Computed values

Crystal, Space group, Functional, Formation energy from the elements [eV/atom], expt.
Ca3SnTe4 (calcium tin telluride), P4/mmm, PBEsol, -1.3, -
beta-HgS, F-43m, HSE06+D3, -0.2, "formation enthalpy = -54 kJ/mol (β, cubic)"